Simulation summary

## RbMgPS4 [I222]
r2SCAN+rVV10 results
net magnetization: 0.00 μB/atom

## rhombohedral Cs2W2O7 [#166]
r2SCAN+rVV10 results
net magnetization: 0.00 μB/atom

## rhombohedral NaSr3BiO6 [#167]
r²SCAN results
net magnetization: 0.00 μB/atom

## orthorhombic Er7Ni2Te2 [#44]
r²SCAN results
remark: 4f moments left out
net magnetization: 0.04 μB/atom

## monoclinic PbHg2S3 [#5]
HSE06+D3 results
net magnetization: 0.00 μB/atom

## protoenstatite (MgSiO3)
r²SCAN results
net magnetization: 0.00 μB/atom

## orthorhombic La2Zn [#62]
r²SCAN results
net magnetization: 0.00 μB/atom

## Er3Th [Pm-3m]
r²SCAN results
remark: 4f moments left out; the magnetic order is undecided
net magnetization: 0.14 μB/atom

## tetragonal Li3BeAsS [#129]
r²SCAN results
net magnetization: 0.00 μB/atom

## YbNi2Si2 [I4/mmm]
r²SCAN results
remark: the magnetic order is undecided
net magnetization: 0.00 μB/atom

## Zn4GaPS4 [I-4]
r²SCAN results
net magnetization: 0.00 μB/atom

## tetragonal Zr3TiSb2 [#115]
PBEsol results
net magnetization: 0.00 μB/atom